We ran DFT-r2SCAN on ZrZn2 in P63/mmc and found that its ρλ along the worst axis is 53.8 ×10⁻¹⁶ Ω m².